Computed values

[r2SCAN+rVV10] hydroxylated (111) surface of MgO bearing 13.1 bridging OH groups per nm², following replacement of 1.1 of these groups per nm² with chlorine, 0.92 nm² slab cell (remark: from a provisional projection): ICOHP(Cl-Mg), mean for added Cl bonded to 3 Mg = -0.92 eV, mean ICOBI per Cl–Mg bond, added Cl with 3 Mg neighbours = 0.11